AsCuO5Zn (space group Pnnm); DFT (r2SCAN); ⟨V_Bader⟩(Cu): 9.1 Å³; ⟨V_Bader⟩(Zn): 9.8 Å³; ⟨V_Bader⟩(As): 7.7 Å³; ⟨V_Bader⟩(O): 14.7 Å³
CaNi3AlB (space group P6/mmm); DFT (r2SCAN); ⟨V_Bader⟩(Ca): 12.6 Å³; ⟨V_Bader⟩(Ni): 15.9 Å³; ⟨V_Bader⟩(Al): 9.3 Å³; ⟨V_Bader⟩(B): 8.1 Å³
Br3InLi2 (space group P-4m2); r2SCAN+rVV10; ⟨V_Bader⟩(Li): 3.8 Å³; ⟨V_Bader⟩(In): 29.1 Å³; ⟨V_Bader⟩(Br): 40.7 Å³
Cu3O6S (space group P21); r2SCAN+U; ⟨V_Bader⟩(Cu): 10.5 Å³; ⟨V_Bader⟩(S): 3.4 Å³; ⟨V_Bader⟩(O): 12.7 Å³
Tl2GeS3 (space group C2/m); r2SCAN+rVV10; ⟨V_Bader⟩(Tl): 28.3 Å³; ⟨V_Bader⟩(Ge): 13.0 Å³; ⟨V_Bader⟩(S): 27.2 Å³
Cr3O12Tl2 (space group Pbcn); DFT (r2SCAN); ⟨V_Bader⟩(Tl): 15.3 Å³; ⟨V_Bader⟩(Cr): 7.4 Å³; ⟨V_Bader⟩(O): 16.3 Å³
Mn3Mo2Si (space group P63/mmc); DFT (r2SCAN); ⟨V_Bader⟩(Mo): 15.3 Å³; ⟨V_Bader⟩(Mn): 11.1 Å³; ⟨V_Bader⟩(Si): 13.9 Å³
Br6Rb4Sn (space group R-3c); r2SCAN+rVV10; ⟨V_Bader⟩(Rb): 28.8 Å³; ⟨V_Bader⟩(Sn): 22.8 Å³; ⟨V_Bader⟩(Br): 42.6 Å³
Al2La6Rh (space group P-62m); DFT (r2SCAN); ⟨V_Bader⟩(La): 28.7 Å³; ⟨V_Bader⟩(Rh): 28.8 Å³; ⟨V_Bader⟩(Al): 35.0 Å³
IrLaYZn (space group F-43m); DFT (r2SCAN); ⟨V_Bader⟩(La): 21.3 Å³; ⟨V_Bader⟩(Y): 16.0 Å³; ⟨V_Bader⟩(Ir): 31.8 Å³; ⟨V_Bader⟩(Zn): 21.6 Å³
FeGa5Ru6 (space group Cmmm); DFT (r2SCAN); ⟨V_Bader⟩(Fe): 10.1 Å³; ⟨V_Bader⟩(Ru): 16.1 Å³; ⟨V_Bader⟩(Ga): 10.8 Å³
Br6InRb3 (space group P21/c); r2SCAN+rVV10; ⟨V_Bader⟩(Rb): 29.2 Å³; ⟨V_Bader⟩(In): 15.1 Å³; ⟨V_Bader⟩(Br): 42.9 Å³
Rh9RuTi2 (space group P4/mmm); DFT (r2SCAN); ⟨V_Bader⟩(Ti): 8.9 Å³; ⟨V_Bader⟩(Ru): 13.4 Å³; ⟨V_Bader⟩(Rh): 15.0 Å³
RaNiCm2O5 (space group Immm); r2SCAN+U; ⟨V_Bader⟩(Ra): 26.2 Å³; ⟨V_Bader⟩(Ni): 8.8 Å³; mean Bader volume per curium atom: 17.0 Å³; ⟨V_Bader⟩(O): 13.0 Å³
NdCl3·6H2O (space group P2/c); r2SCAN+rVV10; ⟨V_Bader⟩(Nd): 16.4 Å³; ⟨V_Bader⟩(O): 17.6 Å³; ⟨V_Bader⟩(H): 2.1 Å³; ⟨V_Bader⟩(Cl): 33.0 Å³
NbPdSi (space group P21/m); DFT (r2SCAN); ⟨V_Bader⟩(Nb): 14.4 Å³; ⟨V_Bader⟩(Pd): 17.0 Å³; ⟨V_Bader⟩(Si): 14.0 Å³